Relaxed structures from a DFT study of Mg on Al's site next to Ti on Al's site in AlN (P63mc)

They can include metastable forms, forms that only their symmetry keeps from distorting, and reference structures, such as a clean host or a free molecule. Many lattices were held, and may come from another functional. Learned potentials proposed many of the starting structures, and made any amorphous part.

A supercell with the defect (78 Al, 1 Mg, 80 N and 1 Ti atoms, charge +1, net moment 1 μB), relaxed in HSE06:
160
Lattice="-12.4285 0 0 6.2142 -5.3817 9.9579 -1.5536 13.4542 0" pbc="T T T"
Al -6.214 1.794 0
Al -3.114 1.802 0.001
Al -7.757 4.493 0.007
Al -4.663 4.481 0.003
Al -1.563 4.495 0
Al -9.313 7.161 0.005
Al -6.213 7.175 0.005
Al -3.118 7.159 0.003
Al -4.669 9.863 0
Al -6.22 12.563 0.002
N -7.754 -0.895 1.901
N -4.657 -0.893 1.9
N -1.557 -0.896 1.887
N -9.312 1.804 1.902
N -6.211 1.793 1.9
N -3.107 1.794 1.899
N -0.009 1.806 1.9
N -10.877 4.483 1.899
N -7.76 4.489 1.915
N -4.659 4.483 1.904
N -1.559 4.489 1.899
N -9.316 7.166 1.913
N -6.212 7.176 1.912
N -3.11 7.171 1.901
N -0.003 7.175 1.898
N -10.87 9.853 1.9
N -7.765 9.867 1.901
N -4.66 9.868 1.9
N -1.558 9.86 1.886
N -10.873 -0.896 2.11
Al -7.762 0.9 2.488
Al -4.658 0.899 2.49
Al -1.557 0.903 2.488
Al -10.875 0.976 2.5
Al -9.319 3.598 2.483
Al -6.207 3.583 2.486
Al -3.106 3.588 2.49
Al -0.009 3.601 2.489
Al -10.88 6.275 2.482
Al -7.76 6.28 2.497
Al -4.659 6.274 2.492
Al -1.556 6.278 2.488
Al -9.312 8.963 2.482
Al -6.212 8.972 2.489
Al -3.115 8.96 2.487
Al 0.001 8.964 2.486
Al -10.807 11.623 2.5
Al -1.619 11.623 2.507
Al -7.755 11.662 2.489
Al -4.669 11.661 2.488
N -9.32 -1.793 4.392
N -6.211 -1.791 4.388
N -3.103 -1.79 4.385
N -0.003 -1.795 4.393
N -7.766 0.899 4.388
N -4.658 0.896 4.39
N -1.553 0.897 4.386
N 1.55 0.9 4.393
N -9.327 3.586 4.387
N -6.209 3.582 4.389
N -3.105 3.586 4.389
N -0.003 3.589 4.389
N -7.764 6.281 4.427
N -4.659 6.278 4.397
N -1.554 6.278 4.386
N 1.547 6.277 4.385
N -9.323 8.975 4.385
N -6.211 8.974 4.395
N -3.105 8.971 4.384
N -0.003 8.971 4.385
Al -7.766 4.462 4.939
Al -9.34 7.185 4.937
Al -7.759 -0.891 4.98
Al -4.657 -0.896 4.98
Al -1.561 -0.889 4.986
Al 1.553 -0.896 4.979
Al -9.315 1.792 4.978
Al -6.209 1.787 4.977
Al -3.107 1.793 4.979
Al -0.011 1.799 4.982
Al -4.655 4.479 4.975
Al -1.556 4.486 4.979
Al 1.548 4.483 4.974
Al -6.194 7.187 4.966
Al -3.101 7.177 4.975
Al -0.007 7.175 4.972
Al -7.768 9.873 4.974
Al -4.653 9.874 4.977
Al -1.554 9.857 4.985
Al 1.548 9.861 4.978
N -6.222 -3.582 6.87
N -3.094 -3.575 6.872
N 0 -3.585 6.879
N 3.098 -3.58 6.874
N -7.772 -0.898 6.875
N -4.657 -0.901 6.88
N -1.548 -0.893 6.879
N 1.549 -0.899 6.874
N -6.212 1.779 6.878
N -3.104 1.787 6.878
N 0 1.793 6.879
N 3.1 1.78 6.874
N -7.772 4.434 6.862
N -4.658 4.473 6.874
N -1.554 4.485 6.88
N 1.552 4.484 6.878
N -9.364 7.197 6.86
N -6.182 7.194 6.908
N -3.095 7.182 6.87
N -0.008 7.182 6.871
Ti -7.791 6.265 7.424
Al -6.216 -1.783 7.469
Al -3.099 -1.784 7.475
Al -0.001 -1.793 7.473
Al 3.102 -1.786 7.469
Al -7.769 0.892 7.469
Al -4.653 0.89 7.471
Al -1.551 0.897 7.474
Al 1.546 0.889 7.471
Al -6.186 3.556 7.473
Al -3.099 3.577 7.473
Al -0.007 3.584 7.471
Al 3.074 3.554 7.475
Al -4.605 6.255 7.486
Al -1.552 6.278 7.471
Al 1.51 6.269 7.474
Al -6.204 9.033 7.486
Al -3.105 8.972 7.472
Al -0.005 8.973 7.47
Al 3.096 9.01 7.472
N -7.888 6.209 9.301
N -1.553 -4.484 9.372
N 1.554 -4.482 9.367
N 4.657 -4.479 9.365
N -4.663 -4.346 9.353
N -6.229 -1.766 9.365
N -3.091 -1.766 9.373
N 0.002 -1.795 9.373
N 3.104 -1.79 9.367
N -4.658 0.899 9.372
N -1.544 0.896 9.374
N 1.547 0.89 9.37
N 4.655 0.903 9.367
N -6.214 3.584 9.366
N -3.091 3.56 9.372
N 0.001 3.583 9.37
N 3.088 3.564 9.366
N -4.548 6.209 9.353
N -1.533 6.276 9.367
N 1.531 6.277 9.364
Al 4.642 4.437 9.949
Mg -6.2 7.186 9.856
Al -6.22 -3.554 9.954
Al -3.099 -3.56 9.954
Al -4.661 -0.895 9.954
Al -6.214 1.785 9.956
Al -4.637 4.463 9.953
Al -1.551 4.483 9.954
Al -3.084 7.169 9.954
Al 3.061 7.185 9.95
